{"compound": "YPd4Al3", "space_group": "R-3m", "method": "r2SCAN", "incompressibility [GPa]": 122}
{"compound": "Cu2HfSe2Te", "space_group": "#12", "method": "r2SCAN shifted to the HSE06 gap", "calculated optical absorption onset relative to E_g [eV]": 0.27, "photon energy hν at the 10 per micron onset of direct absorption [eV]": 1.94, "direct-transition absorption coefficient α(589 nm) [per μm]": 13, "ideal solar cell efficiency for a 0.5 μm thick absorber with direct absorption only [%]": 22.2}
{"compound": "O8Ti3V", "space_group": "#21", "method": "r2SCAN+U", "opposite-spin valence band edge below the VBM [eV]": 1.34, "absolute difference between majority- and minority-spin CBM energies [eV]": 0.09}
{"compound": "Ca3Co2O7", "space_group": "#9", "method": "r2SCAN+U shifted to the HSE06 gap", "calculated optical absorption onset relative to E_g [eV]": 0.05, "photon energy hν at the 10 per micron onset of direct absorption [eV]": 1.53, "direct-transition absorption coefficient α(589 nm) [per μm]": 38, "ideal solar cell efficiency for a 0.5 μm thick absorber with direct absorption only [%]": 32.3}